Simulation summary

formula; symmetry; case; functional; remark; result
beta-gallium sesquioxide; No. 12; (In_Ga + O_i) complex; PBE0; -; "complex binding energy (positive if bound) for In_Ga⁰ + O_i⁺ → (In_Ga-O_i)⁺ -0.10 eV; complex binding energy (positive if bound) for In_Ga⁰ + O_i⁰ → (In_Ga-O_i)⁰ -0.11 eV; complex binding energy (positive if bound) for In_Ga⁰ + O_i²⁻ → (In_Ga-O_i)²⁻ 0.34 eV"
β-trisilicon tetranitride; -; (C_N + Vac_N) complex; PBE0; -; "complex binding energy (positive if bound) for C_N⁺ + Vac_N⁺ → (C_N-Vac_N)²⁺ 0.27 eV; complex binding energy (positive if bound) for C_N⁻ + Vac_N⁺ → (C_N-Vac_N)⁰ 1.23 eV; complex binding energy (positive if bound) for C_N⁻ + Vac_N⁰ → (C_N-Vac_N)⁻ 0.56 eV; complex binding energy (positive if bound) for C_N⁻ + Vac_N⁻ → (C_N-Vac_N)²⁻ -0.20 eV; complex binding energy (positive if bound) for C_N⁻ + Vac_N²⁻ → (C_N-Vac_N)³⁻ -0.77 eV"
monoclinic hafnium(IV) oxide; No. 14; (La_Hf + Mg_Hf) complex; hybrid DFT (HSE06); -; complex binding energy (positive if bound) for La_Hf⁻ + Mg_Hf²⁻ → (La_Hf-Mg_Hf)³⁻ -0.14 eV
anatase (titanium(IV) oxide); -; (Al_Ti + F_O) complex; hybrid DFT (HSE06); -; "complex binding energy (positive if bound) for Al_Ti⁰ + F_O⁺ → (Al_Ti-F_O)⁺ 0.13 eV; complex binding energy (positive if bound) for Al_Ti⁻ + F_O⁺ → (Al_Ti-F_O)⁰ 0.24 eV"
hafnium zirconate; No. 7; (Ga_Hf + Sr_Hf) complex, atomically ordered alloy; hybrid DFT (HSE06); "some electrons of Ga_Hf(-3) may be the host's own; the host may rearrange around Ga_Hf(-3)"; complex binding energy (positive if bound) for EF at the CBM -0.51 eV
bixbyite diindium trioxide; -; (Mo_In + Si_In) complex; hybrid DFT (HSE06); -; "complex binding energy (positive if bound) for Mo_In³⁺ + Si_In⁺ → (Mo_In-Si_In)⁴⁺ -0.29 eV; complex binding energy (positive if bound) for Mo_In²⁺ + Si_In⁺ → (Mo_In-Si_In)³⁺ -0.05 eV; complex binding energy (positive if bound) for Mo_In⁺ + Si_In⁺ → (Mo_In-Si_In)²⁺ -0.01 eV"
sinoite (disilicon dinitride oxide); -; (F_O + Vac_Si) complex; PBE0; "the host may rearrange around F_O–v_Si(0); v_Si can rearrange into a lower defect"; complex binding energy (positive if bound) for F_O⁺ + Vac_Si⁻ → (F_O-Vac_Si)⁰ 3.87 eV
diamond cubic elemental silicon; No. 227; (In_Si + Zn_Si) complex; hybrid DFT (HSE06); -; "complex binding energy (positive if bound) for In_Si⁰ + Zn_Si⁰ → (In_Si-Zn_Si)⁰ 1.41 eV; complex binding energy (positive if bound) for In_Si⁻ + Zn_Si⁰ → (In_Si-Zn_Si)⁻ 1.29 eV"